r2SCAN+rVV10 run on α-cristobalite SiO2(101) with 4.9 single silanols per nm², reaction O-W(NtBu)2(NMe2)* + OH → O-W(NtBu)2(OH)* + NMe2 (ligand's substitution by a radical; following O-H* + W(NtBu)2(NMe2)2 → O-W(NtBu)2(NMe2)* + HNMe2; the grafted W is bonded to one O of the surface), 1.63 nm² cell finished: change in the transition-state energy on including ZPE, versus separated reactants = 0.06 eV, ΔE_ZPE of the overall reaction, from separated reactants to separated products = -0.01 eV
r2SCAN+rVV10 run on amorphous As2Se3 network, reaction Se-Se + H2 → Se-H + H-Se of one molecule with one Se-Se bond, representative 2.36 Å Se–Se bond, attacked Se with 1 Se + 1 As neighbours, leaving Se with 1 Se + 1 As at 108° to the bond (remark: a learned potential made the glass; other bonds change too) finished: ΔE_ZPE at the TS (vs. free gas + empty glass) = 0.09 eV
r2SCAN+rVV10 run on BPSG with an atomic ratio B:P:Si = 3:2:14 (modeled as Si28B6P4O75), reaction P-O + HCl → P-Cl + H-O of one molecule with one P-O bond, one scissile bond (1.57 Å, chosen for a low TS), attacked P center bound to 4 O, leaving-group O to 1 P and 1 Si at 151° to the scissile bond (remark: the glass is a bond-switching model; other bonds change too; the highest of 3 saddles) finished: ΔE_ZPE at the TS (vs. free gas + empty glass) = 0.08 eV
r2SCAN+rVV10 run on a-SiCN:H (21 at.% H, Si46N32C26H28), reaction Si-C + H2 → Si-H + H-C of one molecule with one Si-C bond, one representative site, d(Si–C) = 1.91 Å, attacked Si bound to 2 N + 2 C, leaving C to 1 H + 3 Si, ∠Si–C–X = 97°, 112°, 127° (remark: the glass is a bond-switching model; other bonds change too; this glass's gap and easiest reactions may be those of defects) finished: ΔE_ZPE at the TS (vs. free gas + empty glass) = 0.14 eV